Simulation summary

According to DFT-PBE, AgNb [Pm-3m, no. 221] (remark: doubtful: it includes the strain energy of another functional's geometry) has an E − E(Pmma) of 261.4 meV/atom.
According to DFT-PBE, 2H-SiC [P63mc] (started as wurtzite) has an E − E(Pmma) of -769.3 meV/atom.
At the r2SCAN+SOC level, wurtzite SiGe [P63mc] (remark: doubtful: it includes the strain energy of another functional's geometry) shows an E − E(Pmma) of 16.97 meV/atom.
At the DFT-r2SCAN level, HfLaNO2 [I2_12_12_1, no. 24] shows an E − E(Pmma) of -115.0 meV/atom.
According to PBE+SOC, ordered Si0.5Sn0.5 [P6_3mc, no. 186] (remark: doubtful: it includes the strain energy of another functional's geometry) has an E − E(Pmma) of -264.5 meV/atom.
According to DFT-PBE, AuCd [P-6m2] (remark: doubtful: it includes the strain energy of another functional's geometry) has an E − E(Pmma) of 66.76 meV/atom.
According to DFT-PBE, SrCa [R-3m] (remark: doubtful: it includes the strain energy of another functional's geometry) has an E − E(Pmma) of 9.39 meV/atom.